crystal & symmetry & case & theory & result \\
\hline
NiPdGe & P4/nmm & neutral antisite Ge on the Pd sublattice (GePd), 24-atom host supercell & r²SCAN+rVV10 & mean density of states in a window of roughly ±0.4 eV centred on E$_F$ 0.346 states/eV per atom \\
V$_7$Ti$_5$ & P$\bar{3}$m1 & - & DFT-PBEsol & mean density of states in a window of roughly ±0.4 eV centred on E$_F$ 1.841 states/eV per atom; Hill shear modulus 8.75 GPa; aggregate Young's modulus Y (VRH) 25.74 GPa; C$_{11}$ 172.3 GPa; C$_{12}$ 159.5 GPa; C$_{13}$ 128.6 GPa \\
Ni$_3$Y & C2/m & Ta on the Y site (TaY) (16-fold site), 1/9 substitution & DFT-PBEsol & mean density of states in a window of roughly ±0.4 eV centred on E$_F$ 1.030 states/eV per atom; largest local magnetic moment (spin contribution) 0.000 μB \\
Mg4Au5Cu & P4/mmm & Cd substituting for Mg (8-fold site), 1 in 16 & MS-PBEl & mean density of states in a window of roughly ±0.4 eV centred on E$_F$ 0.267 states/eV per atom \\
WAs2 & C2/m & Sn substituting for W, 25% Sn & MS-PBEl & mean density of states in a window of roughly ±0.4 eV centred on E$_F$ 0.396 states/eV per atom \\
AgAu$_5$ & P$\bar{6}$m2 & Ga on the Au site (GaAu) (site 3 of 3), 20% Ga-doped & DFT-PBEsol & mean density of states in a window of roughly ±0.4 eV centred on E$_F$ 0.280 states/eV per atom \\
ordered W$_{2.5}$Mo$_{0.5}$Al & P$\bar{4}$m2 & Ge on the Al site (GeAl), 1/8 substitution & DFT-PBEsol & mean density of states in a window of roughly ±0.4 eV centred on E$_F$ 0.413 states/eV per atom \\
Heusler GaCo$_2$Ti & - & Cu on the Co site (CuCo), 1/16 substitution & DFT-r2SCAN & mean density of states in a window of roughly ±0.4 eV centred on E$_F$ 0.376 states/eV per atom; spin polarisation near the Fermi level 55.77 %; total magnetization of the cell 10.03 μB; largest local magnetic moment (spin contribution) 1.052 μB \\